EuZnSi (space group P63/mmc)
functional: PBEsol+SOC
density of states within about 0.2 eV of the Fermi energy: 1.726 states/eV per atom
maximum spin magnetic moment on a single atom: 6.470 μ_B
largest magnitude of the atomic orbital moment μL: 0.479 μ_B

orthorhombic ordered PbSnSe1.5Te0.5 (space group No. 47)
functional: MACE-MPA-0 (machine-learned potential)
volume per atom: 30.3 Å³ per atom